[Stillinger-Weber (force field)] 15R-ZnS, (0001) plane strained biaxially by -0.8%: energy relative to the unstrained cell = 0.923 meV/atom, mean in-plane stress, positive in tension = -0.961 GPa
[optB88-vdW] Mg1 O3 Sn1 [P2_1/m], uniaxial strain ε = -2.4% along [010]: energy relative to the unstrained cell = 4.990 meV/atom, uniaxial stress, positive in tension = -4.866 GPa
[PET-MAD-S 1.6 (machine-learned potential)] Li2O [Fm-3m], +1% uniaxial strain along [001]: energy relative to the unstrained cell = 0.607 meV/atom, uniaxial stress, positive in tension = 2.374 GPa
[r2SCAN] Mg2CdZnO4 [Cm], +0.5% biaxial strain in the (001) plane: energy relative to the unstrained cell = 0.313 meV/atom, mean in-plane stress, positive in tension = 0.778 GPa
[MACE-MPA-0 (machine-learned potential)] Co1 La2 Ni1 Rh2 [C2/m], uniaxial strain ε = +1.6% along [010]: energy relative to the unstrained cell = 1.515 meV/atom, uniaxial stress, positive in tension = 1.694 GPa
[LDA] Ba3 O8 Sb2 [R-3m], +2.4% equibiaxial strain in (0001), other strain components zero: energy relative to the unstrained cell = 7.873 meV/atom, mean in-plane stress, positive in tension = 3.298 GPa
[PET-MAD-S 1.6+D3(BJ) (machine-learned potential)] Al4 N5 Sc1 [I-4m2], uniaxial strain ε = -2.25% along [100]: energy relative to the unstrained cell = 5.489 meV/atom, uniaxial stress, positive in tension = -7.198 GPa
[r2SCAN] Cu2 Hg1 S1 Se1 Si1 Te2 [Cm], under +2.4% shear between [001] and [010]: energy relative to the unstrained cell = 1.188 meV/atom, shear stress = 0.648 GPa